| compound | symmetry | case | theory | remark | result |
|---|---|---|---|---|---|
| Co8Ge | I4/mmm | neutral Co vacancy (next to 11 Co and 1 Ge), 27-atom cell, Ge-rich | r2SCAN | - | formation energy 1.6 eV |
| Al2AsIn3Sb4 | C2 | Si substitutional on Sb (site 3 of 4), 1 of 12 replaced | PBEsol | - | substitution energy 1.1 eV |
| YPdGe2 | C2/m | Ni substituting for Pd, 1 in 8 | PBEsol | doubtful: the cells may differ in a second way, such as a distortion that only some of them made, so their differences needn't come from the stated change | density of states within about 0.4 eV of the Fermi level 0.334 states/eV per atom |
| InNb4Se4Te4 | F-43m | - | HSE06 | doubtful: it includes the strain energy of another functional's geometry | formation energy -0.8 eV/atom |
| HfPtS3Se | Pm | 2D sheet, 1L | rVV10 | doubtful | ionization potential 6.3 eV |
| Al3Pd4Zr | R-3m | (10-10) surface, 3.8 Å thick layer | HSEsol | - | work function 3.9 eV |
| MgPSe3 | R-3 | sheet, 3 layers | HSEsol | - | ionization potential 6.6 eV |
| MgLi2SiSe2S2 | C2 | - | PBEsol | - | hole mass (harmonic mean over directions) 1.336 m_e; shear modulus (Hill average) 16.48 GPa; Young's modulus (Hill average) 43.69 GPa; highest zone-centre vibration of the computed cell 509.4 cm⁻¹; energy of mixing from MgLi2SiS4 and MgLi2SiSe4 in the I-42m structure 1.835 meV/atom; Poisson's ratio (Hill average) 0.326 |
| Al4As7In3 | Cm | neutral As vacancy (site 5 of 7), supercell of 42 atoms | r2SCAN | doubtful: the moment doesn't fit the electron count, so bands are partly filled on this k-mesh | net spin moment of the cell 0.875 μB; largest spin moment on one atom 0.097 μB |
| Mg2Pt9Ru | P4/mmm | neutral B interstitial, 24-atom supercell, elemental reference states | LDA | doubtful: it includes the strain energy of another functional's geometry | formation energy -0.1 eV |
| Ba9In4N | P-1 | neutral Ba vacancy (3-fold site), supercell of 28 atoms | v2-sregTM | - | density of states within about 0.4 eV of the Fermi level 1.072 states/eV per atom |
| Fe3PtNi4 | P-1 | - | PBEsol | - | density of states within about 0.4 eV of the Fermi level 0.866 states/eV per atom; spin polarisation near the Fermi level -42.03 %; largest spin moment on one atom 2.785 μB |
| In8Mg4Sr | C2/m | neutral Mg self-interstitial, supercell of 26 atoms | PBEsol | - | density of states within about 0.4 eV of the Fermi level 0.429 states/eV per atom |
| LaNi3Zn2 | Cmcm | (1 1 0) surface, 6.1 Å thick layer | r2SCAN | - | mean distance to the nearest neighbour 2.426 Å; distance between the film's outermost nuclei 5.164 Å; shortest distance between two atoms 2.268 Å |
| SbAsTe3 | Pnma | Bi substituting for Te (next to 1 As and 2 Sb), 1 in 24 | HSE06+D3(BJ) | doubtful: it includes the strain energy of another functional's geometry | substitution energy 0.7 eV |
| CuIn4 | C2/m | neutral N interstitial, In-rich limit, 30-atom supercell | r2SCAN | doubtful: the cell may not be fully relaxed | formation energy 1.0 eV |
| MgSeTe3Zn3 | R3m | - | r²SCAN0 | - | calculated widest gap near the Fermi level 3.297 eV; calculated gap between filled and empty levels 3.297 eV |
| ordered WTe1.25S0.75 | Cm | - | optPBE-vdW | - | hole mass (harmonic mean over directions) 1.772 m_e; energy of mixing from WS2 and WTe2 in the P63/mmc structure 31.59 meV/atom |
| AuCu2 | I4_1/amd | (0 0 1) surface, 23.0 Å thick layer | HSE06 | - | density of states within about 0.2 eV of the Fermi level 0.231 states/eV per atom |
| MgPb3S2Se2 | R-3m | (10-10) surface, 5.9 Å thick layer | HSE06 | - | ionization potential 5.2 eV |
| rock-salt YN | Fm-3m | Ce substituting for Y, 1 in 16 | HSE06 | doubtful: the run may have ended in a false, metastable or unconverged electronic or spin state | net spin moment of the cell 0.000 μB; largest spin moment on one atom 0.000 μB |
| Co3Pt4W2 | C2/m | (1 0 0) surface, 12.1 Å thick layer | HSEsol | doubtful | work function 4.3 eV |
| Ti5In6 | C2/m | Ta substituting for Ti (site 2 of 3), 1 in 15 | HSE06 | - | substitution energy 1.1 eV |
| In7As2Sb5 | P1 | Cd substituting for In (site 1 of 7), 1 in 14 | PBEsol | doubtful: it includes the strain energy of another functional's geometry | substitution energy 0.5 eV |